Computed values

At the r2SCAN+rVV10 level, H<sub>2</sub>Ba<sub>2</sub>SOI<sub>2</sub> (space group Cm) (fixed H<sub>2</sub>Pb<sub>2</sub>SOI<sub>2</sub> cell) shows an average nearest-neighbor distance of 2.018 Å and a mean distance between the Ba site and its first-shell neighbors of 2.820 Å.